According to GGA-PBEsol, the lanthanum platinum nitride LaPtN (P4<sub>2</sub>/mmc, no. 131) has a DOS within ~0.2 eV of E<sub>F</sub> of 0.505 states/eV per atom, a VRH shear modulus G of 41.34 GPa, a Hill Young's modulus E<sub>H</sub> of 112.9 GPa, a C<sub>11</sub> of 255.8 GPa, a C<sub>12</sub> of 185.8 GPa and a C<sub>13</sub> of 78.62 GPa. At the r²SCAN level, the barium strontium silver germanide BaSrAgGe (R3m, no. 160) shows a DOS within ~0.2 eV of E<sub>F</sub> of 0.713 states/eV per atom, a mean magnitude of the group velocity on the Fermi surface of 2.818 10⁵ m/s, a direction-averaged Drude plasma frequency of 2.171 eV, a bare in-plane plasma frequency ω<sub>p</sub>,ab of 2.593 eV, a Drude plasma frequency for light polarized along c of 0.830 eV and a (ρλ)_avg over directions of 34.26 10⁻¹⁶ Ω m². According to HSE, Hf<sub>2</sub>RuCu intermetallic (Fm-3m, no. 225) (+0.8% uniaxial deformation along [110]) has a DOS within ~0.2 eV of E<sub>F</sub> of 0.501 states/eV per atom, a mean magnitude of the group velocity on the Fermi surface of 4.110 10⁵ m/s, a total energy per atom referenced to zero strain of 0.609 meV per atom and an applied uniaxial stress (σ > 0 for tension) of 1.313 GPa. According to SCAN, Zr<sub>3</sub>NiAuCuAl<sub>3</sub> (P-6, no. 174) has a DOS within ~0.2 eV of E<sub>F</sub> of 0.403 states/eV per atom. According to rVV10, Sn<sub>2</sub>S<sub>3</sub>Te (P3m1, no. 156) has a DOS within ~0.2 eV of E<sub>F</sub> of 0.283 states/eV per atom. According to LDA, L12 MnNi<sub>3</sub> (-2% uniaxial deformation along [110]) has a DOS within ~0.2 eV of E<sub>F</sub> of 1.061 states/eV per atom, a mean magnitude of the group velocity on the Fermi surface of 2.542 10⁵ m/s, a spin polarization near the Fermi level of 2.15 % and a max. atomic spin moment m<sub>s</sub> of 3.361 μB. Experiment gives unstrained MnNi3 (Pm-3m) an ordered moment of 3.18 μB (for Mn, ordered alloy, average Mn moment). According to rMS-RPBEl, Ga<sub>5</sub>N<sub>4</sub>P (R3m, no. 160) has a DOS within ~0.2 eV of E<sub>F</sub> of 0.046 states/eV per atom. At the BLYP level, BaIrPdO6 (P312) shows a DOS within ~0.2 eV of E<sub>F</sub> of 0.366 states/eV per atom, a spin polarization near the Fermi level of 6.30 % and a max. atomic spin moment m<sub>s</sub> of 1.301 μB. At the r²SCAN level, AuAg<sub>5</sub> intermetallic (P-62m, no. 189) shows a DOS within ~0.2 eV of E<sub>F</sub> of 0.275 states/eV per atom, a direction-averaged Drude plasma frequency of 8.124 eV, a bare in-plane plasma frequency ω<sub>p</sub>,ab of 8.117 eV, a Drude plasma frequency for light polarized along c of 8.138 eV, a (ρλ)_avg over directions of 9.948 10⁻¹⁶ Ω m² and a (ρλ)_ab of 9.908 10⁻¹⁶ Ω m². According to r²SCAN, TaNb<sub>2</sub>Mn intermetallic (Immm, no. 71) has a DOS within ~0.2 eV of E<sub>F</sub> of 0.569 states/eV per atom and a mean magnitude of the group velocity on the Fermi surface of 5.321 10⁵ m/s. According to r2SCAN+rVV10, CoTeI (Pmmn, no. 59) (at a pressure of 1 GPa) has a DOS within ~0.2 eV of E<sub>F</sub> of 0.358 states/eV per atom. According to r2SCAN+SOC, ZnPd2Cu (Fm-3m) (+1.6% biaxial strain in the (110) plane) has a DOS within ~0.2 eV of E<sub>F</sub> of 0.171 states/eV per atom, a mean magnitude of the group velocity on the Fermi surface of 9.807 10⁵ m/s, a total energy per atom referenced to zero strain of 5.924 meV per atom and a half-trace of the in-plane stress tensor (compression negative) of 4.193 GPa.